crystal, symmetry, system, method, remark, total magnetization of the cell [Bohr magnetons], largest local spin magnetic moment μ_spin [Bohr magnetons]
MgH₄O₂At₂, "C2/m, monoclinic", "nitrogen dopant on an oxygen site, 1 in 8", r²SCAN, -, 0.998, 0.586
SnSi₅C₆, "Pmm2, orthorhombic", "neutral tin monovacancy, 48-atom cell", r²SCAN, -, 2, 0.495
Na₂FeBr₄, "Cmmm, orthorhombic", "tellurium dopant on a bromine site (4-fold site), 1 in 16", r²SCAN, -, 17, 3.722
MnAt₂, "C2/m, monoclinic", "neutral manganese self-interstitial, 36-atom cell", rVV10, "doubtful: the moment doesn't fit the electron count, so bands are partly filled on this k-mesh", 4.31, 4.445